DFT results

[transition-state theory on r²SCAN+rVV10] amorphous Al2O3 with 7.2 OH/nm², reaction [C2H3O2]* + MoCl5 → Cl* + [C2H3O2]MoCl4* at a full inhibitor layer of acetic acid (bound by AcOH + OH* → C2H3O2* + H2O; 5.4 per nm²), 1.11 nm² surface unit cell, gas-phase pressure of 10 Pa (remark: not checked against measurements; an unconfirmed saddle; one patch of a glass that a learned potential made; other bonds change too; the product can fall back, so it assumes a further step that takes 1 s; the reference layer relaxed to a lower form; the slab has a lower form; with estimated vibrations): log10(net TOF / s⁻¹) at 250 °C, without competing reactions = -14.1, log10(net TOF / s⁻¹) at 400 °C, without competing reactions = -14.4, log10(net TOF / s⁻¹) at 550 °C, without competing reactions = -14.6
[transition-state theory on rev-vdW-DF2//r²SCAN+rVV10] amorphous SiO2 with 4.1 OH/nm², reaction O-H* + MoO2Cl2 → O-MoO2Cl* + HCl at a full inhibitor layer of pinacolborane (bound by HBpin + H* → BC6H12O2* + H2; 2.8 per nm²), less one molecule per cell,, 1.45 nm² surface unit cell, gas-phase pressure of 10 Pa (remark: not checked against measurements; one patch of a glass that a learned potential made; the slab has a lower form; with estimated vibrations): log10(net TOF / s⁻¹) at 250 °C, without competing reactions = -2.4, log10(net TOF / s⁻¹) at 400 °C, without competing reactions = -2.1, log10(net TOF / s⁻¹) at 550 °C, without competing reactions = -1.8
[transition-state theory on rev-vdW-DF2//r²SCAN+rVV10] β-phase Si3N4(0001) covered by 6.0 OH and 6.0 NH per nm², reaction Ru(PhEt)(Et-chd) → Ru(PhEt)* + Et-chd (Ru(PhEt)(Et-chd) = (1-ethyl-1,4-cyclohexadiene)(ethylbenzene)ruthenium), 1.50 nm² surface unit cell, gas-phase pressure of 10 Pa (remark: this method missed its lab check on sticking probabilities; a lower path may exist; from a constrained structure, not a true saddle; the slab has a lower form; with estimated vibrations): log10(net TOF / s⁻¹) at 150 °C, without competing reactions = -29.7, log10(net TOF / s⁻¹) at 250 °C, without competing reactions = -24.5, log10(net TOF / s⁻¹) at 350 °C, without competing reactions = -20.9, log10(net TOF / s⁻¹) at 450 °C, without competing reactions = -18.4
[transition-state theory on optB88-vdW//r²SCAN+rVV10] bare (0001) face of ruthenium, reaction Hf(NO3)4 → HfN4O12* (with its ring open) at a full inhibitor layer of acetylacetone (enol) (bound by Hacac → C5H7O2* + ½ H2; 2.5 per nm²), 1.57 nm² surface unit cell, gas-phase pressure of 10 Pa (remark: not checked against measurements; from a constrained structure, not a true saddle; the adsorbed precursor is ionized, so this holds only at about one per cell; the inhibitors move aside, over an unknown barrier; the rate leaves out the wait in a deeper state, so may be far too fast; the top may be a constrained point on the way into the layer; with estimated vibrations): log10(net TOF / s⁻¹) at 150 °C, without competing reactions = 1.1, log10(net TOF / s⁻¹) at 250 °C, without competing reactions = 0.6, log10(net TOF / s⁻¹) at 350 °C, without competing reactions = 0.2
[transition-state theory on optB88-vdW//r²SCAN+rVV10] bare (110) face of tungsten, reaction C4H10N* → C4H8 + NH2* at a full inhibitor layer of butylamine (bound by BuNH2 → C4H10N* + ½ H2; 6.1 per nm²), surface cell area 1.48 nm² (remark: r2SCAN+rVV10 missed its lab check on layers' densities and losses; the loss may only thin the layer; with estimated vibrations): log10(net TOF / s⁻¹) at 150 °C, without competing reactions = -9.6, log10(net TOF / s⁻¹) at 250 °C, without competing reactions = -5.3, log10(net TOF / s⁻¹) at 350 °C, without competing reactions = -2.4, log10(net TOF / s⁻¹) at 450 °C, without competing reactions = -0.2
[transition-state theory on rev-vdW-DF2//r²SCAN+rVV10] amorphous HfO2 with 6.7 OH/nm², reaction O-H* + HfCl4 → O-HfCl3* + HCl at a full inhibitor layer of pyrrole (bound by pyrrole + OH* → C4H4N* + H2O; 3.3 per nm²), less one molecule per cell,, 1.19 nm² surface unit cell, gas-phase pressure of 10 Pa (remark: not checked against measurements; one patch of a glass that a learned potential made; with estimated vibrations): log10(net TOF / s⁻¹) at 150 °C, without competing reactions = -2.4, log10(net TOF / s⁻¹) at 250 °C, without competing reactions = 0.5, log10(net TOF / s⁻¹) at 350 °C, without competing reactions = 2.5
[transition-state theory on rev-vdW-DF2//r²SCAN+rVV10] bare TiN(100) slab, reaction Mo(PhEt)2 → C16H19Mo* + H* (by C-H scission, with the H going to the surface's N; Mo(PhEt)2 = bis(ethylbenzene)molybdenum), 1.16 nm² surface unit cell, gas-phase pressure of 10 Pa (remark: this method missed its lab check on sticking probabilities; a structure isn't fully relaxed; crowded by its periodic images; the product can fall back, so it assumes a further step that takes 1 s; with estimated vibrations): log10(net TOF / s⁻¹) at 150 °C, without competing reactions = -12.9, log10(net TOF / s⁻¹) at 250 °C, without competing reactions = -13.2, log10(net TOF / s⁻¹) at 350 °C, without competing reactions = -13.4, log10(net TOF / s⁻¹) at 450 °C, without competing reactions = -13.5